| Crystal | Space group | System | Theory | Remark | Result |
|---|---|---|---|---|---|
| alpha-Al$_2$O$_3$ | R$\bar{3}$c, No. 167 | vanadium on the aluminum site, defect charge -1, spin moment 3 μ$_B$, concentration 1·10²⁰ cm⁻³, neglecting scattering by free electrons and holes | r2SCAN + T-matrix and Boltzmann transport | this method missed its lab check on dopants that give free carriers; the defect's scattering is probably a little low; leaves out scattering by the defect's spin or reorientation | average inverse phonon lifetime due to defects at 2 THz 0.24 ns⁻¹; average inverse phonon lifetime due to defects at 3 THz 1.4 ns⁻¹; average inverse phonon lifetime due to defects at 4 THz 5.3 ns⁻¹; average inverse phonon lifetime due to defects at 6 THz 55 ns⁻¹; average inverse phonon lifetime due to defects at 8 THz 91 ns⁻¹; average inverse phonon lifetime due to defects at 12 THz 100 ns⁻¹ |
| 2H-AlN | - | carbon on the nitrogen site (C$_{N}$), neutral charge state, 1 unpaired electron, defect concentration 1 × 10²⁰ cm⁻³ | PBEsol (partly with r2SCAN force constants) + T-matrix and Boltzmann transport | the same calculation in r2SCAN missed its lab check; leaves out scattering by the defect's spin or reorientation; from a small supercell, whose images affect the defect strongly; rough, as a distortion around the defect is nearly unstable; the force constants are rough; sensitive to a small gap between the defect's levels | average inverse phonon lifetime due to defects at 2 THz 860 ns⁻¹; average inverse phonon lifetime due to defects at 3 THz 190 ns⁻¹; average inverse phonon lifetime due to defects at 4 THz 120 ns⁻¹; average inverse phonon lifetime due to defects at 6 THz 72 ns⁻¹; average inverse phonon lifetime due to defects at 8 THz 76 ns⁻¹; average inverse phonon lifetime due to defects at 12 THz 67 ns⁻¹ |
| zinc-blende GaSb | F-43m | Al on Ga's site, neutral, 1e20 defects/cm³ | HSE06 (partly with r2SCAN force constants) + T-matrix and Boltzmann transport | the same calculation in r2SCAN missed its lab check | average inverse phonon lifetime due to defects at 0.5 THz 0.0067 ns⁻¹; average inverse phonon lifetime due to defects at 1 THz 0.13 ns⁻¹; average inverse phonon lifetime due to defects at 1.5 THz 1.8 ns⁻¹; average inverse phonon lifetime due to defects at 2 THz 11 ns⁻¹; average inverse phonon lifetime due to defects at 3 THz 7.3 ns⁻¹ |
| C | Fd-3m | interstitial As, charge +1, 2 unpaired electrons, no free-carrier scattering, 1e20 defects/cm³ | PBEsol (partly with r2SCAN force constants) + T-matrix and Boltzmann transport | the same calculation in r2SCAN missed its lab check on dopants that give free carriers; leaves out scattering by the defect's spin or reorientation; from a small supercell, whose images affect the defect strongly | average inverse phonon lifetime due to defects at 4 THz 6.2 ns⁻¹; average inverse phonon lifetime due to defects at 6 THz 340 ns⁻¹; average inverse phonon lifetime due to defects at 8 THz 580 ns⁻¹; average inverse phonon lifetime due to defects at 12 THz 200 ns⁻¹; average inverse phonon lifetime due to defects at 16 THz 190 ns⁻¹; average inverse phonon lifetime due to defects at 24 THz 140 ns⁻¹ |
| c-In$_2$O$_3$ | - | scandium on the indium site (Sc$_{In}$), 1 × 10²⁰ cm⁻³ neutral defects on C2 indium sites | HSE06 (partly with r2SCAN force constants) + T-matrix and Boltzmann transport | the same calculation in r2SCAN missed its lab check | average inverse phonon lifetime due to defects at 0.5 THz 0.0056 ns⁻¹; average inverse phonon lifetime due to defects at 1 THz 0.085 ns⁻¹; average inverse phonon lifetime due to defects at 1.5 THz 0.42 ns⁻¹; average inverse phonon lifetime due to defects at 2 THz 1.3 ns⁻¹; average inverse phonon lifetime due to defects at 3 THz 8.6 ns⁻¹; average inverse phonon lifetime due to defects at 4 THz 27 ns⁻¹ |
| 3C-SiC | F$\bar{4}$3m, No. 216 | gold on the carbon site (Au$_{C}$), charge +3, defect conc. 1E20 cm-3, w/o free-carrier scattering | r2SCAN + T-matrix and Boltzmann transport | this method missed its lab check on dopants that give free carriers; the defect's scattering is probably a little low | average inverse phonon lifetime due to defects at 2 THz 31 ns⁻¹; average inverse phonon lifetime due to defects at 3 THz 81 ns⁻¹; average inverse phonon lifetime due to defects at 4 THz 26 ns⁻¹; average inverse phonon lifetime due to defects at 6 THz 37 ns⁻¹; average inverse phonon lifetime due to defects at 8 THz 110 ns⁻¹; average inverse phonon lifetime due to defects at 12 THz 140 ns⁻¹ |
| β-Ga2O3 | C2/m | Ti on Ga's site, octahedral Ga site, charge +1, no free-carrier scattering, 1e20 defects/cm³ | HSE06 (partly with r2SCAN force constants) + T-matrix and Boltzmann transport | the same calculation in r2SCAN missed its lab check on dopants that give free carriers; the defect's scattering is probably a little low; the change in the bonds probably reaches beyond the atoms calculated; the longest shear waves are probably too slow | average inverse phonon lifetime due to defects at 1 THz 0.066 ns⁻¹ |
| ZnInGaO$_4$ | R3m, No. 160 | sodium on the zinc site (Na$_{Zn}$), ordered cell, defect charge -1, defect density 1e20 cm⁻³, scattering by free carriers not included | r2SCAN + T-matrix and Boltzmann transport | this method missed its lab check on dopants that give free carriers; the defect's scattering is probably a little low; the change in the bonds probably reaches beyond the atoms calculated; the real, disordered material conducts heat much less well | average inverse phonon lifetime due to defects at 0.5 THz 0.013 ns⁻¹; average inverse phonon lifetime due to defects at 1 THz 0.18 ns⁻¹; average inverse phonon lifetime due to defects at 1.5 THz 0.99 ns⁻¹; average inverse phonon lifetime due to defects at 2 THz 2.3 ns⁻¹; average inverse phonon lifetime due to defects at 3 THz 23 ns⁻¹; average inverse phonon lifetime due to defects at 4 THz 18 ns⁻¹ |
| rock-salt MgO | - | manganese on the magnesium site (Mn$_{Mg}$), neutral defect with 5 unpaired electrons, concentration 1 × 10²⁰ cm⁻³ | PBEsol (partly with r2SCAN force constants) + T-matrix and Boltzmann transport | the same calculation in r2SCAN missed its lab check; leaves out scattering by the defect's spin or reorientation | average inverse phonon lifetime due to defects at 2 THz 0.22 ns⁻¹; average inverse phonon lifetime due to defects at 3 THz 1.7 ns⁻¹; average inverse phonon lifetime due to defects at 4 THz 12 ns⁻¹; average inverse phonon lifetime due to defects at 6 THz 140 ns⁻¹; average inverse phonon lifetime due to defects at 8 THz 32 ns⁻¹; average inverse phonon lifetime due to defects at 12 THz 48 ns⁻¹ |
| zinc-blende GeSi | F-43m | Mn on Ge's site, ordered model, neutral, 3 unpaired electrons, 1e20 defects/cm³ | HSE06 (partly with r2SCAN force constants) + T-matrix and Boltzmann transport | the same calculation in r2SCAN missed its lab check; leaves out scattering by the defect's spin or reorientation; rough, as its electronic state depends on the k-points; the real, disordered material conducts heat much less well | average inverse phonon lifetime due to defects at 0.5 THz 0.23 ns⁻¹; average inverse phonon lifetime due to defects at 1 THz 5.7 ns⁻¹; average inverse phonon lifetime due to defects at 1.5 THz 91 ns⁻¹; average inverse phonon lifetime due to defects at 2 THz 240 ns⁻¹; average inverse phonon lifetime due to defects at 3 THz 110 ns⁻¹; average inverse phonon lifetime due to defects at 4 THz 80 ns⁻¹ |
| zinc-blende BP | F-43m | La on B's site, neutral, La relaxed off the site, 1e20 defects/cm³ | PBEsol (partly with r2SCAN force constants) + T-matrix and Boltzmann transport | the same calculation in r2SCAN missed its lab check; from a small supercell, whose images affect the defect strongly; the force constants are rough | average inverse phonon lifetime due to defects at 1.5 THz 640 ns⁻¹; average inverse phonon lifetime due to defects at 2 THz 88 ns⁻¹; average inverse phonon lifetime due to defects at 3 THz 270 ns⁻¹; average inverse phonon lifetime due to defects at 4 THz 48 ns⁻¹; average inverse phonon lifetime due to defects at 6 THz 130 ns⁻¹; average inverse phonon lifetime due to defects at 8 THz 150 ns⁻¹ |
| cubic BAs | F-43m | Mo on B's site, charge -1, no free-carrier scattering, 1e20 defects/cm³ | PBEsol (partly with r2SCAN force constants) + T-matrix and Boltzmann transport | the same calculation in r2SCAN missed its lab check on dopants that give free carriers; from a small supercell, whose images affect the defect strongly | average inverse phonon lifetime due to defects at 1.5 THz 1.1 ns⁻¹; average inverse phonon lifetime due to defects at 2 THz 5.7 ns⁻¹; average inverse phonon lifetime due to defects at 3 THz 230 ns⁻¹; average inverse phonon lifetime due to defects at 4 THz 110 ns⁻¹; average inverse phonon lifetime due to defects at 6 THz 70 ns⁻¹; average inverse phonon lifetime due to defects at 8 THz 39 ns⁻¹ |
| zinc-blende AlAs | F-43m | P on Al's site, charge +2, no free-carrier scattering, 1e20 defects/cm³ | r2SCAN + T-matrix and Boltzmann transport | this method missed its lab check on dopants that give free carriers; the defect's scattering is probably a little low | average inverse phonon lifetime due to defects at 0.5 THz 0.0031 ns⁻¹; average inverse phonon lifetime due to defects at 1 THz 0.079 ns⁻¹; average inverse phonon lifetime due to defects at 1.5 THz 0.55 ns⁻¹; average inverse phonon lifetime due to defects at 2 THz 3.8 ns⁻¹; average inverse phonon lifetime due to defects at 3 THz 44 ns⁻¹; average inverse phonon lifetime due to defects at 4 THz 26 ns⁻¹ |
| zinc-blende GaP | - | copper on the gallium site (Cu$_{Ga}$), charge -2, defect conc. 1E20 cm-3, w/o free-carrier scattering | PBEsol (partly with r2SCAN force constants) + T-matrix and Boltzmann transport | the same calculation in r2SCAN missed its lab check on dopants that give free carriers; the defect's scattering is probably a little low; the change in the bonds probably reaches beyond the atoms calculated | average inverse phonon lifetime due to defects at 0.5 THz 0.0036 ns⁻¹; average inverse phonon lifetime due to defects at 1 THz 0.061 ns⁻¹; average inverse phonon lifetime due to defects at 1.5 THz 0.40 ns⁻¹; average inverse phonon lifetime due to defects at 2 THz 2.0 ns⁻¹; average inverse phonon lifetime due to defects at 3 THz 15 ns⁻¹ |
| alpha-GaN | - | chromium on the gallium site (Cr$_{Ga}$), defect charge +1, spin moment 2 μ$_B$, concentration 1·10²⁰ cm⁻³, neglecting scattering by free electrons and holes | HSE06 (partly with r2SCAN force constants) + T-matrix and Boltzmann transport | the same calculation in r2SCAN missed its lab check on dopants that give free carriers; the defect's scattering is probably a little low; leaves out scattering by the defect's spin or reorientation; the change in the bonds probably reaches beyond the atoms calculated; from a small supercell, whose images affect the defect strongly | average inverse phonon lifetime due to defects at 1 THz 0.0096 ns⁻¹; average inverse phonon lifetime due to defects at 1.5 THz 0.053 ns⁻¹; average inverse phonon lifetime due to defects at 2 THz 0.18 ns⁻¹; average inverse phonon lifetime due to defects at 3 THz 1.0 ns⁻¹; average inverse phonon lifetime due to defects at 4 THz 3.5 ns⁻¹; average inverse phonon lifetime due to defects at 6 THz 20 ns⁻¹ |
| cubic GaAs | - | iron on the gallium site (Fe$_{Ga}$), neutral defect with 5 unpaired electrons, concentration 1 × 10²⁰ cm⁻³ | PBEsol (partly with r2SCAN force constants) + T-matrix and Boltzmann transport | the same calculation in r2SCAN missed its lab check; leaves out scattering by the defect's spin or reorientation; the change in the bonds probably reaches beyond the atoms calculated | average inverse phonon lifetime due to defects at 0.5 THz 0.030 ns⁻¹; average inverse phonon lifetime due to defects at 1 THz 0.60 ns⁻¹; average inverse phonon lifetime due to defects at 1.5 THz 4.3 ns⁻¹; average inverse phonon lifetime due to defects at 2 THz 16 ns⁻¹; average inverse phonon lifetime due to defects at 3 THz 28 ns⁻¹; average inverse phonon lifetime due to defects at 4 THz 5.6 ns⁻¹ |
| zinc-blende AlP | F-43m | Zn on Al's site, charge -1, no free-carrier scattering, 1e20 defects/cm³ | PBEsol (partly with r2SCAN force constants) + T-matrix and Boltzmann transport | the same calculation in r2SCAN missed its lab check on dopants that give free carriers; the defect's scattering is probably a little low | average inverse phonon lifetime due to defects at 1 THz 0.12 ns⁻¹; average inverse phonon lifetime due to defects at 1.5 THz 1.0 ns⁻¹; average inverse phonon lifetime due to defects at 2 THz 7.5 ns⁻¹; average inverse phonon lifetime due to defects at 3 THz 120 ns⁻¹; average inverse phonon lifetime due to defects at 4 THz 52 ns⁻¹; average inverse phonon lifetime due to defects at 6 THz 45 ns⁻¹ |
| diamond cubic Si | Fd-3m | O on Si's site, charge -1, 1 unpaired electron, O relaxed off the site, like an interstitial beside a vacancy, no free-carrier scattering, 1e20 defects/cm³ | PBEsol (partly with r2SCAN force constants) + T-matrix and Boltzmann transport | the same calculation in r2SCAN missed its lab check on dopants that give free carriers; leaves out scattering by the defect's spin or reorientation; from a small supercell, whose images affect the defect strongly; rough, as an atom is too loosely held to be harmonic; sensitive to a small gap between the defect's levels | average inverse phonon lifetime due to defects at 1 THz 0.97 ns⁻¹; average inverse phonon lifetime due to defects at 1.5 THz 8.6 ns⁻¹; average inverse phonon lifetime due to defects at 2 THz 110 ns⁻¹; average inverse phonon lifetime due to defects at 3 THz 170 ns⁻¹; average inverse phonon lifetime due to defects at 4 THz 120 ns⁻¹; average inverse phonon lifetime due to defects at 6 THz 140 ns⁻¹ |
| wurtzite ZnO | P63mc | Li on Zn's site, charge -1, no free-carrier scattering, 1e20 defects/cm³ | HSE06 (partly with r2SCAN force constants) + T-matrix and Boltzmann transport | the same calculation in r2SCAN missed its lab check on dopants that give free carriers; the defect's scattering is probably a little low | average inverse phonon lifetime due to defects at 1.5 THz 0.98 ns⁻¹; average inverse phonon lifetime due to defects at 2 THz 2.9 ns⁻¹; average inverse phonon lifetime due to defects at 3 THz 23 ns⁻¹; average inverse phonon lifetime due to defects at 4 THz 42 ns⁻¹ |
| β-Si$_3$N$_4$ | - | hydrogen interstitial (H$_{i}$), charge +1, defect conc. 1E20 cm-3, w/o free-carrier scattering | PBEsol (partly with r2SCAN force constants) + T-matrix and Boltzmann transport | the same calculation in r2SCAN missed its lab check on dopants that give free carriers; the defect's scattering is probably a little low; this method makes the pure crystal's conductivity far too high | average inverse phonon lifetime due to defects at 2 THz 0.10 ns⁻¹; average inverse phonon lifetime due to defects at 3 THz 0.62 ns⁻¹; average inverse phonon lifetime due to defects at 4 THz 1.8 ns⁻¹; average inverse phonon lifetime due to defects at 6 THz 8.5 ns⁻¹; average inverse phonon lifetime due to defects at 8 THz 20 ns⁻¹; average inverse phonon lifetime due to defects at 12 THz 50 ns⁻¹ |
| zinc-blende InP | - | lithium on the indium site (Li$_{In}$), charge -2, defect conc. 1E20 cm-3, w/o free-carrier scattering | PBEsol (partly with r2SCAN force constants) + T-matrix and Boltzmann transport | the same calculation in r2SCAN missed its lab check on dopants that give free carriers; the defect's scattering is probably a little low; the change in the bonds probably reaches beyond the atoms calculated | average inverse phonon lifetime due to defects at 0.5 THz 0.15 ns⁻¹; average inverse phonon lifetime due to defects at 1 THz 3.5 ns⁻¹; average inverse phonon lifetime due to defects at 1.5 THz 30 ns⁻¹; average inverse phonon lifetime due to defects at 2 THz 59 ns⁻¹; average inverse phonon lifetime due to defects at 3 THz 220 ns⁻¹ |
| wurtzite BeO | P63mc | Ge on Be's site, neutral, 1e20 defects/cm³ | HSE06 (partly with r2SCAN force constants) + T-matrix and Boltzmann transport | the same calculation in r2SCAN missed its lab check | average inverse phonon lifetime due to defects at 3 THz 680 ns⁻¹; average inverse phonon lifetime due to defects at 4 THz 250 ns⁻¹; average inverse phonon lifetime due to defects at 6 THz 71 ns⁻¹; average inverse phonon lifetime due to defects at 8 THz 150 ns⁻¹; average inverse phonon lifetime due to defects at 12 THz 140 ns⁻¹; average inverse phonon lifetime due to defects at 16 THz 170 ns⁻¹ |
| cassiterite (SnO$_2$) | - | germanium on the tin site (Ge$_{Sn}$), charge state 0, 1×10²⁰ defects per cm³ | HSE06 (partly with r2SCAN force constants) + T-matrix and Boltzmann transport | the same calculation in r2SCAN missed its lab check | average inverse phonon lifetime due to defects at 1.5 THz 0.30 ns⁻¹; average inverse phonon lifetime due to defects at 2 THz 1.0 ns⁻¹; average inverse phonon lifetime due to defects at 3 THz 6.4 ns⁻¹; average inverse phonon lifetime due to defects at 4 THz 27 ns⁻¹; average inverse phonon lifetime due to defects at 6 THz 40 ns⁻¹; average inverse phonon lifetime due to defects at 8 THz 63 ns⁻¹ |
| alpha-Ge | - | substitutional arsenic dopant (As$_{Ge}$), charge +1, defect conc. 1E20 cm-3, w/o free-carrier scattering | PBEsol (partly with r2SCAN force constants) + T-matrix and Boltzmann transport | the same calculation in r2SCAN missed its lab check on dopants that give free carriers; the host's gap nearly or wholly closes in this functional | average inverse phonon lifetime due to defects at 0.5 THz 0.00087 ns⁻¹; average inverse phonon lifetime due to defects at 1 THz 0.021 ns⁻¹; average inverse phonon lifetime due to defects at 1.5 THz 0.23 ns⁻¹; average inverse phonon lifetime due to defects at 2 THz 4.2 ns⁻¹; average inverse phonon lifetime due to defects at 3 THz 2.2 ns⁻¹; average inverse phonon lifetime due to defects at 4 THz 0.98 ns⁻¹ |